Simulation summary

r2SCAN meta-GGA gives diffusion of the pair of substitutional Cu and a vacancy on Rh sites in bulk CsCl-type RhAl (remark: not checked against measurements) a migration barrier of 3.54 eV.

RPBE predicts that diffusion of the pair of substitutional B and a vacancy on Si sites along the Σ11 (113)[1-10] symmetric tilt grain boundary in fluorite NiSi2 (remark: not checked against measurements) has a migration barrier (along [1-10]) of 1.16 eV and a migration barrier (along [33-2]) of 2.51 eV.